LAK on r2SCAN geometries gives InP (F-43m) with Sn on 3.12% of the P sites (6.1×10²⁰ cm⁻³) (periodic array of neutral dopants, at the undoped r2SCAN+rVV10 lattice, no spin-orbit coupling) (remark: not checked against measurements; its carriers are neither clearly free nor bound; the valence band edge is ill-defined) a calculated average minority-spin Sn p-level energy in the gap above the valence-band edge of 0.16 eV, a calculated lower band edge of the minority-spin Sn p defect band within the gap, above E_V of -0.05 eV, a calculated top of the minority-spin Sn p level in the gap above the valence band edge of 0.33 eV, an occupation of the in-gap Sn p level in the minority-spin channel of 82 % and a Sn projection of the minority-spin Sn p-like in-gap band of 28 %.

ωB97X-D3(BJ) predicts that the transition state of the gas-phase ligand exchange Ir(hfac)(CO)2 + SiH3N(CH3)2 → Ir(N(CH3)2)(CO)2 + SiH3OC(CF3)(CHC(CF3)(O)) (singlet path; hfac: hexafluoroacetylacetonate) has a length of the breaking Ir–O bond of 2.16 Å, an Ir–O Mayer BO (bond being broken) of 0.15, a length of the breaking Si–N bond of 1.92 Å, a Si–N Mayer BO (bond being broken) of 0.74, a distance between the Ir and N atoms of the bond being made of 2.12 Å and a Mayer bond index for the forming Ir-N bond of 0.47.

r2SCAN gives the Ti-F complex (substitutional Ti and off-center substitutional F on two Mo sites) in Mo (Im-3m) (cell with 108 lattice sites, actual separation 3.38 Å, nominal site separation 2.73 Å, no bridging host atom, F 5-fold coordinated to Mo) a change in total relaxation volume on association of the two defects of 0.5 Å^3, a maximum displacement d_max of the host atoms of 0.08 Å, a partial charge on titanium from Bader analysis of 1.20 e, a nearest Ti–Mo separation of 2.73 Å, an offset Δr(Ti) from the lattice site of 0.06 Å and a partial charge on fluorine from Bader analysis of -0.80 e.

r2SCAN+rVV10 gives α-In2Se3-type Al2Se2Te QL, atomic order Se-Al-Se-Al-Te (bottom first) (relative to the polar form with its fourfold metal at the bottom, AbCaB form (both metals sixfold, middle anion centred), on the polar lattice) (remark: not checked against measurements) a total-energy difference E − E(polar) of 477.83 meV per 5-atom cell.

r2SCAN gives Zn diffusion along the coincidence interface of Cu(111) with C-terminated 3C-SiC(-1-1-1) (near-coincidence 13:9 cell, rotated through 13.9°, SiC layer under -1.4% and -1.4% in-plane strain) (remark: this method missed its lab check; an idealized interface) an energy of substitutional Zn above the most favourable Zn configuration there of 0.00 eV and a relative stability of the Zn_Cu–V_Cu pair (energy above the most stable Zn state there) of 0.37 eV.

r2SCAN on HSE06 geometries predicts that the (Ti_Hf–H_i) defect complex in o-HfO2 (Pca21) (charge -3, spin 1, about C1 symmetry, nucleus: O with 3 Hf at 2.11 to 2.18 Å and 1 Ti at 2.18 Å, 2.18 Å from the atom with the most spin) (remark: the electron may be partly the host's own) has a ¹⁷O quadrupole coupling constant of -1.43 MHz and a net unpaired spin inside the atomic Voronoi polyhedron of 0.030 electrons.

transition-state theory on RPBE//r2SCAN+rVV10 gives the reaction OH* + H2O2 → OOH* + H2O (surface group's replacement) on hydroxylated bixbyite In2O3(111), OH_br density = 3.4 nm⁻² (br = bridging) (A = 1.78 nm² per surface cell) (remark: not checked against measurements; a higher saddle may lie on the way; the barrier may be largely the molecule's release from another site; the products lie above the transition state; the saddle may be that of another motion; this method's largest rise lies between other states) a lg(k/s⁻¹), adsorbed state → TS, at 100 °C of 8.7, a lg(k/s⁻¹), adsorbed state → TS, at 200 °C of 9.7, a lg(k/s⁻¹), adsorbed state → TS, at 300 °C of 10.3 and a lg(k/s⁻¹), adsorbed state → TS, at 400 °C of 10.8.

PBEsol gives the band of the Hf-O stretch of OH bonded to Hf and Ti (mixed with the Hf-O stretch of O bonded to Hf and Ti; skeletal bend at Ti bonded to three Cl and two O; one mode per cell) at the reacting site after the step Hf-O-H* + TiCl4 → Hf-O-TiCl3* + HCl (earlier: HfCl4 binds at O-H and loses Cl as HCl, then H2O replaces the grafted group's Cl with OH, releasing HCl (three times)) on hydroxylated (101) face of α-cristobalite SiO2 with 4.9 OH nm⁻² present as single silanols (in-plane cell area of 1.6 nm²) (remark: not checked against measurements; the product may have lower forms; rough, from few k-points) an infrared band strength per cell, summed over the two in-plane axes of 99 km/mol.

ωB97M-V//ωB97X-D3(BJ) predicts that the gas-phase metathesis CpNi(C₃H₅) + SiCl4 → CpNiCl + SiCl3CH2CHCH2 (remark: not checked against measurements) has a ΔH of reaction at 298 K of -7.1 kJ/mol, a reaction Gibbs free energy (T = 100 °C, p = 1 bar) of -23.3 kJ/mol, a reaction Gibbs free energy (T = 200 °C, p = 1 bar) of -26.6 kJ/mol, a reaction Gibbs free energy (T = 300 °C, p = 1 bar) of -29.8 kJ/mol and a reaction Gibbs free energy (T = 400 °C, p = 1 bar) of -32.7 kJ/mol.

HISS predicts that an O vacancy near the interface of amorphous HfO2 on amorphous InGaZnO4 (6.7 Å into the amorphous InGaZnO4 from interface 2, total charge +1, reaction: H in the O vacancy → the vacancy + H on a nearby anion) (remark: one path at one site in one model; a route with other bond changes is lower; not checked against measurements) has a forward reaction barrier of 1.82 eV and an E_a,rev of 0.99 eV.

HISS gives H interstitial in 1:1:1 (In:Ga:Mg) amorphous In-Ga-Mg oxide (number of atoms: 154, sample index: 4, Fermi level: CBM, reference: ½H2) (remark: a learned potential made the glass; the activation energy is too high, to judge by measurements on In-Ga-Zn oxides) a ΔE_f(min) + ΔE_m(long-range) for charge state +1 of 0.90 eV.

r2SCAN predicts that the (F_O–Ga_Zr) defect complex in monoclinic ZrO2 (P21/c) (charge 0, on the O site with 3 Zr at 2.05 to 2.16 Å, atom: Ga with 5 O at 1.91 to 2.06 Å and 1 F at 2.32 Å, part of the defect) has a net Bader charge on Ga in the ground state of 1.99 e.

HSE06 ΔSCF on r2SCAN geometries gives a Zn atom (neighbours O at 1.97 and 2.02 Å; H at 1.67 Å; nearest metal Ga at 2.70 Å; 1.67 Å from the defect) at an O vacancy with one H 2.5 Å away (charge -1; as H on metal; the missing O was bonded to 1 Ga and 3 Zn; the metals nearest to the vacant site are Ga at 1.6 Å, Zn at 1.6 Å, Zn at 1.7 Å, Zn at 2.5 Å and Ga at 3.2 Å) in amorphous Ga-Zn oxide (Ga:Zn = 1:5) (remark: not checked against measurements; a learned potential made the glass; metals trap two of the electrons, and in HSE06 such forms are almost never as stable as charge +1; without the cell's charged background, about 0.2 eV higher per unit of positive charge) a zinc 2p core-level binding energy minus its mean value in the film without defects of 0.44 eV.

ωB97M-V/SMD//B3LYP-D4 predicts that the aqueous cleavage of the Si-Ge bond of SiH2(OH)-GeH3 (a cluster model of SiGe) by water (helped by H3PO4) (3 further explicit waters, etchant at 1 mol/L, direct path with no adduct) (remark: this method missed its lab check; the change with temperature is unreliable; ωB97M-V's barriers for Ge and SiGe are far above those from measured etch rates) has a ΔG‡ at 80 °C (maximum rise in G from the reactants or any prior minimum) of 108.5 kJ/mol, a log10 of the reaction rate per bond in 1/s from the Eyring equation at 80 °C with 1 M etchant of -3.2, a ΔG‡ at 160 °C (maximum rise in G from the reactants or any prior minimum) of 123.7 kJ/mol and a log10 of the reaction rate per bond in 1/s from the Eyring equation at 160 °C with 1 M etchant of -2.0.

r2SCAN+rVV10 gives the reaction Al(OiPr)2* + F* → Al vacancy + AlF(OiPr)2(g) at a top Al atom (originally bonded to 5 F) on 5-fold site of α-AlF3(01-12) (surface area of 1.92 nm² per cell) (remark: not checked against measurements; a state may be metastable) an E_des(etch product) of 5.72 eV.

HSE06 gives the vanadium interstitial in zinc-blende Si0.5Ge0.5 (F-43m) (an ordered alloy, charge 0, spin 1/2, about C3v symmetry, nucleus: Si with 4 Ge at 2.38 to 2.42 Å and 1 V at 2.53 Å, 2.53 Å from the atom with the most spin) (remark: the ground state is unsure) a net unpaired spin inside the atomic Voronoi polyhedron of 0.001 electrons, a s contribution to the site's PAW-sphere spin magnetisation of -0.005 electrons, a PAW-sphere p spin population of the atom of -0.013 electrons and a d-projected spin magnetization within the atom's PAW sphere of 0.009 electrons.